First-principles data

We ran r²SCAN on the (0001) surface plane of hexagonal lanthanum dialuminide (LaAl2) (P6/mmm, No. 191) and found that its surface energy σ is 1.21 J/m².
We ran r²SCAN on cubic Ni4SnZr (F-43m, No. 216) (remark: the magnetic order is undecided) and found that its magnetic moment per atom is 0.11 μ_B/atom.
When cubic F6GeSn (Fm-3m, No. 225) is calculated with r2SCAN, harmonic, the lowest optical phonon frequency ω_opt(Γ) in r2SCAN (< 0 if imaginary) is -42 cm^-1, the r2SCAN frequency of the highest-lying Γ phonon before the LO-TO correction is 622 cm^-1, the lowest cell-doubling phonon frequency (r2SCAN, negative if imaginary) is -62 cm^-1, the r2SCAN most negative phonon frequency (0 if no imaginary modes) is -62 cm^-1 and the r²SCAN maximum phonon frequency ω_max is 648 cm^-1.
We ran r2SCAN+rVV10 on orthorhombic Pd6Se (Pnma, No. 62) and found that its density is 10.85 g/cc, its energy above the lowest-energy combination of other phases is 87 meV per atom, its atomization energy per atom is 4.24 eV/atom and its density of states at the Fermi level is 0.67 per eV per atom.
We ran r2SCAN+rVV10 on the (201) surface plane of monoclinic CuGa5Se8 (C2, No. 5) and found that its surface energy σ is 0.60 J/m².
When alpha-germanium selenide (Pnma, No. 62) is calculated with optB86b-vdW, the density is 5.42 g/cc and the energy above the lowest-energy combination of other phases is 6 meV per atom. In experiments on GeSe (Pnma), the density is 5.6 g/cm³.
When tetragonal BeCd3S4 (I-42m, No. 121) is calculated with the study of doping limits (r2SCAN, against HSE06's band edges), the n-type doping limit below the conduction band minimum is -0.33 eV and the VBM-referenced Fermi energy at the hole-doping limit is 0.08 eV.
When the (11-1) surface plane of monoclinic InO6RuSr2 (P21/c, No. 14) is calculated with r²SCAN, the surface energy σ is 1.27 J/m².
When cubic Cu2NZr4 (Fd-3m, No. 227) is calculated with HSE (remark: the magnetic order is undecided), the largest atom-resolved magnetic moment is 0.15 μB and the magnetization is 0.15 T.
When orthorhombic Bi2Fe4O9 (Pbam, No. 55) is calculated with r²SCAN, the magnetic moment per atom is 0.00 μ_B/atom.
We ran r²SCAN on orthorhombic BiO5RbSr2 (Immm, No. 71) and found that its magnetic moment per atom is 0.00 μ_B/atom.
We ran r²SCAN on cubic KPd2 (Fd-3m, No. 227) and found that its magnetic moment per atom is 0.00 μ_B/atom.
We ran HSE on monoclinic Ca2Ge2Ru (C2/m, No. 12) and found that its calculated bandgap energy is 0.00 eV.
We ran RPBE on the (111) surface plane of cubic B6Ni21Sb2 (Fm-3m, No. 225) (slab: large) and found that its DFT-RPBE adsorption energy E_ads of H is -0.47 eV, its adsorption energy of CH3 calculated with the RPBE functional is 0.84 eV and its ΔE_H* − ΔE_CH3* from RPBE is -1.31 eV.
We ran r²SCAN on tetragonal Mo2Si (I4/mcm, No. 140) and found that its rigidity modulus is 129 GPa and its modulus of elasticity in tension is 333 GPa.
We ran r²SCAN on the (11-23) surface plane of rhombohedral Nb3ReZr2 (R-3m, No. 166) and found that its work function φ is 3.74 eV.
We ran r2SCANh on brownmillerite Sr2In2O5 (Ima2) and found that its calculated smallest valence-to-conduction band separation at the same k-point is 2.21 eV, its density is 5.78 g/cc and its energy above the lowest-energy combination of other phases is 45 meV per atom.
We ran r²SCAN on the (100) surface of Zr8C3O2 (C2/m) and found that its r2SCAN-calculated hydrogen adsorption energy ΔE_H is -1.48 eV.
We ran r²SCAN on orthorhombic InNdNi2 (Pmma, No. 51) and found that its E_f is -0.43 eV/atom.
When the (001) surface plane of tetragonal barium tungstate is calculated with r2SCAN+rVV10, the CBM depth below vacuum (semi-local functional) is 2.12 eV and the ionisation energy I at the semilocal level is 7.35 eV.
We ran r²SCAN on CuInS4Sn thiospinel (Imma, No. 74) and found that its bulk modulus is 78 GPa.
When rhombohedral CNY4 (R-3m, No. 166) is calculated with r²SCAN, the E_f is -0.81 eV/atom.
When the (101) surface of Ca2Ir (I4/mcm) is calculated with r²SCAN, the surface energy σ is 0.74 J/m².
When the (10-11) surface of Zn2Ga2O5 (R3m) is calculated with r²SCAN, the surface energy σ is 1.24 J/m².